Computed values

PBEsol predicts that Ni3Al [Pm-3m] (L12 structure, in tension along [100], other stresses relaxed) (remark: past the first instability in PBEsol) has a transverse strain (perpendicular to the load and to [010], at 12.5% tensile strain) of -3.6 %, a transverse strain (perpendicular to the load and to [010], at 15% tensile strain) of -4.0 %, a transverse strain (perpendicular to the load and to [010], at 17.5% tensile strain) of -4.4 %, a transverse strain (perpendicular to the load and to [010], at 20% tensile strain) of -4.7 %, a transverse strain (perpendicular to the load and to [010], at 22.5% tensile strain) of -5.1 % and a transverse strain (perpendicular to the load and to [010], at 25% tensile strain) of -5.3 %.
r²SCAN gives molybdenum disilicide (MoSi$_{2}$) [No. 180] (C40-type, [2$\bar{1}$$\bar{1}$0] tensile loading, transverse and shear stresses relaxed) (remark: treated as a metal, though r2SCAN gives it a small gap) a transverse strain (along [0001], at 15% tensile strain) of -3.8 %, a transverse strain (along [0001], at 17.5% tensile strain) of -4.5 %, a transverse strain (along [0001], at 20% tensile strain) of -5.3 % and a transverse strain (along [0001], at 22.5% tensile strain) of -6.2 %.
r²SCAN gives tantalum disilicide (TaSi$_{2}$) [No. 180] (C40-type, [10$\bar{1}$0] tensile loading, transverse and shear stresses relaxed) a transverse strain (perpendicular to the load and to [-12-10], at 15% tensile strain) of -2.2 % and a transverse strain (perpendicular to the load and to [-12-10], at 17.5% tensile strain) of -2.8 %.
r²SCAN gives magnesium fluoride (MgF$_{2}$) [No. 136] (rutile-type, pulled along [100] with all other stress components at zero) a transverse strain (perpendicular to the load and to [010], at 15% tensile strain) of -1.7 %, a transverse strain (perpendicular to the load and to [010], at 17.5% tensile strain) of -1.9 %, a transverse strain (perpendicular to the load and to [010], at 20% tensile strain) of -2.1 %, a transverse strain (perpendicular to the load and to [010], at 22.5% tensile strain) of -2.4 %, a transverse strain (perpendicular to the load and to [010], at 25% tensile strain) of -2.6 % and a transverse strain (perpendicular to the load and to [010], at 27.5% tensile strain) of -2.8 %.
r²SCAN predicts that Rh$_{2}$Si [No. 62] (isostructural with Co$_{2}$Si, axes chosen so that b < a < c, pulled parallel to [010], only the axial stress nonzero) has a transverse strain (along [100], at 1% tensile strain) of -0.5 %, a transverse strain (along [100], at 2.5% tensile strain) of -1.2 %, a transverse strain (along [100], at 5% tensile strain) of -2.2 %, a transverse strain (along [100], at 7.5% tensile strain) of -3.0 % and a transverse strain (along [100], at 10% tensile strain) of -3.5 %.
r²SCAN gives zirconium mononitride (ZrN) [No. 225] (uniaxial tension along [111] superimposed on a constant hydrostatic pressure of 4 GPa, other stress components relaxed, stress and strain relative to the hydrostatic state) (remark: past the first instability in r2SCAN) a transverse strain (along [1-10], at 22.5% tensile strain) of -4.1 %, a transverse strain (along [1-10], at 25% tensile strain) of -4.3 %, a transverse strain (along [1-10], at 27.5% tensile strain) of -4.4 %, a transverse strain (along [1-10], at 30% tensile strain) of -4.5 %, a transverse strain (along [1-10], at 32.5% tensile strain) of -4.6 % and a transverse strain (along [1-10], at 35% tensile strain) of -4.7 %.
r²SCAN gives an ordered alloy with Ga substituting for 1 of 16 Ge atoms in germanium (Ge) [No. 227] (neutral Ge$_{15}$Ga supercell, space group R3m, uniaxial tension along [111], all other stress components relaxed) a transverse strain (perpendicular to the load and to [1-10], at 1% tensile strain) of -0.3 %, a transverse strain (perpendicular to the load and to [1-10], at 2.5% tensile strain) of -0.5 %, a transverse strain (perpendicular to the load and to [1-10], at 5% tensile strain) of -0.9 %, a transverse strain (perpendicular to the load and to [1-10], at 7.5% tensile strain) of -1.2 %, a transverse strain (perpendicular to the load and to [1-10], at 10% tensile strain) of -1.4 % and a transverse strain (perpendicular to the load and to [1-10], at 12.5% tensile strain) of -1.5 %.
r²SCAN gives vanadium mononitride (VN) [No. 225] (under uniaxial tension along [111], all other stress components relaxed) (remark: in r2SCAN the structure is unstable, or nearly so, even before it's strained) a transverse strain (along [1-10], at 30% tensile strain) of -7.4 %, a transverse strain (along [1-10], at 32.5% tensile strain) of -7.8 %, a transverse strain (along [1-10], at 35% tensile strain) of -8.0 %, a transverse strain (along [1-10], at 37.5% tensile strain) of -8.2 %, a transverse strain (along [1-10], at 40% tensile strain) of -8.4 % and a transverse strain (along [1-10], at 42.5% tensile strain) of -8.6 %.